Computed values

Ge3Si5 (P3m1), -3% biaxial strain in the (0001) plane, other dimensions held | DFT-LDA | strain energy: 28.31 meV atom⁻¹ | mean biaxial stress (tension positive): -7.926 GPa
Cd₂MgS₃ (P6₃mc), +2% biaxial strain in the (10-10) plane, other dimensions held | r2SCAN meta-GGA | strain energy: 7.219 meV atom⁻¹ | mean biaxial stress (tension positive): 2.484 GPa
InScYN₃ (Imm2), +1.8% shear strain between [001] and [100] | r2SCAN+rVV10 | strain energy: 1.029 meV atom⁻¹ | τ: 1.421 GPa
Ni₂CoSi₆ (P3̄m1), +0.5% biaxial strain in the (0001) plane | PET-OMat-S (machine-learned potential) | strain energy: 0.491 meV atom⁻¹ | mean biaxial stress (tension positive): 1.186 GPa
SnGeO₄ (Cmmm), +0.75% shear strain between [100] and [001] | rigid-ion Morse (force field) | strain energy: 0.396 meV atom⁻¹ | τ: 1.591 GPa
Ti₂Zr (P6/mmm), +1% biaxial strain in the (0001) plane | EAM (force field) | strain energy: 2.767 meV atom⁻¹ | mean biaxial stress (tension positive): 2.224 GPa
CuCoRu₂ (Pmmm), -3% biaxial strain in the (001) plane | MACE-MPA-0 (machine-learned potential) | strain energy: 26.16 meV atom⁻¹ | mean biaxial stress (tension positive): -10.93 GPa
NbTaO₅ (Cm), -2.25% biaxial strain in the (001) plane | PET-MAD-S 1.6 (machine-learned potential) | strain energy: 9.275 meV atom⁻¹ | mean biaxial stress (tension positive): -3.645 GPa
Nb₃Ta₂N₅ (P6̄m2), +1.2% biaxial strain in the (0001) plane | DFT (PBEsol) | strain energy: 7.295 meV atom⁻¹ | mean biaxial stress (tension positive): 9.096 GPa
Cd₃HgS₂Se₂ (P3m1), +1% biaxial strain in the (0001) plane | DFT (PBEsol) | strain energy: 1.268 meV atom⁻¹ | mean biaxial stress (tension positive): 0.879 GPa
cubic perovskite barium zirconate, -0.75% biaxial strain in the (001) plane | rigid-ion Morse (force field) | strain energy: 2.257 meV atom⁻¹ | mean biaxial stress (tension positive): -3.327 GPa
Ge₂STe (Pm), -1.6% biaxial strain in the (001) plane | DFT-LDA | strain energy: 4.818 meV atom⁻¹ | mean biaxial stress (tension positive): -2.090 GPa
WSnO₅ (Pmn2₁), -3.6% uniaxial strain along [001] | DFT (PBEsol) (remark: doubtful) | strain energy: 10.24 meV atom⁻¹
MoNb₅C₃N₃ (P3m1), +0.75% biaxial strain in the (0001) plane | SevenNet-l3i5 (machine-learned potential) | strain energy: 1.654 meV atom⁻¹ | mean biaxial stress (tension positive): 3.231 GPa
β-bismuth monoiodide (C2/m), +1% uniaxial strain along [100] | PET-OMat-S+D3(BJ) (machine-learned potential) | strain energy: 0.163 meV atom⁻¹ | axial stress under uniaxial loading (tensile positive): 0.132 GPa
AlGa₇P₂As₆ (R3), +2.4% biaxial strain in the (0001) plane | PET-OMat-S+D3(BJ) (machine-learned potential) | strain energy: 10.54 meV atom⁻¹ | mean biaxial stress (tension positive): 3.239 GPa
zinc-blende mercury selenide, +4.5% biaxial strain in the (001) plane | DFT (PBE) | strain energy: 12.66 meV atom⁻¹ | mean biaxial stress (tension positive): 1.448 GPa
AuLaCaSi₃ (Amm2), -2.25% biaxial strain in the (001) plane | CHGNet 0.3.0 (machine-learned potential) | strain energy: 3.243 meV atom⁻¹ | mean biaxial stress (tension positive): -1.129 GPa
NbTaAsP (Imm2), -0.5% biaxial strain in the (100) plane | DFT (PBEsol) | strain energy: 0.824 meV atom⁻¹ | mean biaxial stress (tension positive): -1.607 GPa
ZnMgO₂ (Cm), +1.5% biaxial strain in the (001) plane | rigid-ion Morse (force field) | strain energy: 2.470 meV atom⁻¹ | mean biaxial stress (tension positive): 2.200 GPa
BiGaO₄ (P3₁21), +3% biaxial strain in the (0001) plane, other dimensions held | SevenNet-l3i5+D3(BJ) (machine-learned potential) | strain energy: 2.586 meV atom⁻¹ | mean biaxial stress (tension positive): 0.848 GPa
Si₃Ge₂Sn (P3m1), +1.2% biaxial strain in the (10-10) plane | GFN1-xTB (tight binding) | strain energy: 2.892 meV atom⁻¹ | mean biaxial stress (tension positive): 1.550 GPa
GaIn₄Sb₅ (R3m), +1% uniaxial strain along [11-20] | PET-OMAD-S (machine-learned potential) | strain energy: 0.557 meV atom⁻¹ | axial stress under uniaxial loading (tensile positive): 0.535 GPa
GeSi₄C₄Sn (P3m1), -1% biaxial strain in the (10-10) plane | MACE-MPA-0 (machine-learned potential) | strain energy: 1.939 meV atom⁻¹ | mean biaxial stress (tension positive): -2.375 GPa
zinc-blende InP (F-43m), +0.8% uniaxial strain along [001] | PET-OMat-S+D3(BJ) (machine-learned potential) | strain energy: 0.316 meV atom⁻¹ | axial stress under uniaxial loading (tensile positive): 0.459 GPa
NiPdIr₂Si₄ (Pm), +1.5% shear strain between [100] and [010] | CHGNet 0.3.0 (machine-learned potential) | strain energy: -0.124 meV atom⁻¹ | τ: -0.036 GPa
NiPd (P3̄m1), -2% biaxial strain in the (0001) plane | MEAM (force field) | strain energy: 13.37 meV atom⁻¹ | mean biaxial stress (tension positive): -8.670 GPa
zinc-blende GaAs (F-43m), +2% biaxial strain in the (110) plane, other dimensions held | PBE+D4 | strain energy: 9.766 meV atom⁻¹ | mean biaxial stress (tension positive): 3.067 GPa
Al4P3Sb (R3m), +1% uniaxial strain along [0001] | DFT (PBE) | strain energy: 0.908 meV atom⁻¹ | axial stress under uniaxial loading (tensile positive): 1.299 GPa
Ga₂CoFe (P4/mmm), -3.6% uniaxial strain along [110] | MACE-MPA-0 (machine-learned potential) | strain energy: 7.175 meV atom⁻¹ | axial stress under uniaxial loading (tensile positive): -4.568 GPa
BaSrTi2O6 (P4/mmm), -0.8% uniaxial strain along [001] | AM05 | strain energy: 0.689 meV atom⁻¹ | axial stress under uniaxial loading (tensile positive): -2.286 GPa
Ni₇Co₂Fe₂Cu (P4̄m2), +2.25% shear strain between [110] and [001] | MACE-MPA-0 (machine-learned potential) | strain energy: 2.323 meV atom⁻¹ | τ: 2.956 GPa